DFT results

[ωB97M-V/SMD//B3LYP-D4 with no outer waters] water-solvated [TiO(H2PO4)2(H2O)3] complex, distorted octahedral, singlet, ligand bound by 2 phosphoryl O, protonated at phosphoryl O ×4; ligand, in any protonation state: phosphate: lowest Wiberg bond order from Ti to the ligand's phosphoryl O = 0.53, highest Wiberg bond order from Ti to the ligand's phosphoryl O = 0.58, Wiberg bond index for Ti–O(oxido) = 1.98, lowest Ti–H2O bond order (Wiberg) = 0.15, maximum titanium–water bond order (Wiberg) = 0.36